First-principles data

crystal; space group; system; functional; remark; result
BTe; C2/m; -; r²SCAN; -; volume 22 Å³/atom
CsKSn2O3; R-3m; -; r²SCAN+rVV10; -; energy of formation -1.6 eV/atom
AgCuReCl₆(001) slab; P2₁; slab: large; the study of adsorption in HSE06 (starting from r²SCAN+rVV10's structures); -; adsorption energy of H2O by HSE06 -0.36 eV
ThOs₂P₂; I4/mmm; -; r²SCAN+rVV10; -; volume 17 Å³/atom
Ba3Sr6Mg6Cu6As4P8; C2/m; (11-2) surface; r²SCAN; -; surface energy 0.8 J/m2
Pb₂Gd₂₂O₃₅; P2/m; -; r²SCAN; the magnetic order is undecided; "largest atomic moment 6.85 μB; magnetisation 0.19 T; lead of parallel spins over the best other order -4 meV per magnetic atom"
YPtSn; F4̄3m; -; GGA-PBEsol; -; net moment 0.0 μB/atom
B2 ScCu; Pm-3m; no spin; r²SCAN; -; energy of formation -0.3 eV/atom
TaNb₈Te(100) slab; P2₁/c; slab: large; r²SCAN; -; adsorption energy of F by r2SCAN -1.10 eV
RbKCuTaSe₄; F222; -; r²SCAN+rVV10; -; "density 4.84 g/cm³; energy above competing phases 2 meV/atom; cohesive energy 4.23 eV/atom"
Ti₃₁N₃₈; P4̄m2; -; r²SCAN; -; volume 11 Å³/atom
FeNi24Ga4Ge3; Pm-3m; -; r²SCAN; -; "shear modulus 97 GPa; Young's modulus 251 GPa"
CuZnPS₄(100) slab; I4̄; -; r²SCAN; -; ionization energy 6.0 eV
orthorhombic MgSnN₂; -; -; r²SCAN; -; "shear modulus 67 GPa; Young's modulus 171 GPa"
RuIr₈(NH₃)₂(AsS)₈(S₂); P2₁/c; -; rev-vdW-DF2; -; "calculated excess of a free layer's least direct gap over its band gap 0.31 eV; depth of a free layer's highest filled level below the vacuum's 1.80 eV; step in the vacuum level across a free layer 0.00 eV; calculated excess of a free layer's band gap over the crystal's -0.38 eV; net moment of a free layer 0 μB per nm²"
Cu₂CdGe₄S₁₀(112) slab; I4̄2d; -; r²SCAN; -; surface energy 0.5 J/m2
Ga₅Pu₃O₁₂; Ia3̄d; -; r²SCAN; the magnetic order is undecided; "largest atomic moment 4.45 μB; magnetisation 0.24 T; lead of parallel spins over the best other order -132 meV per magnetic atom"
ZrO₂(010) slab; Pbcn; -; r²SCAN; -; ionization energy 7.3 eV
PtTh₂N₂; P3̄m1; -; r²SCAN+D4; with spin-orbit coupling; energy above competing phases 60 meV/atom
KVO2; C2/m; -; r²SCAN+U; -; energy of formation -2.2 eV/atom
AgCu4I5; I-4; (120) surface; r²SCAN; -; ionization energy 5.0 eV
FeRuP(202̄1) slab; P6̄2m; -; r²SCAN; -; surface energy 1.8 J/m2
CoSc₉Ga₂Ta₃Nb₉O₄₈; P1; -; r²SCAN; -; calculated band gap 1.2 eV
MgZrAs2; P63mc; -; r²SCAN; -; "density 5.29 g/cm³; energy above competing phases 17 meV/atom; cohesive energy 4.28 eV/atom; states at Fermi level 0.23 per eV per atom"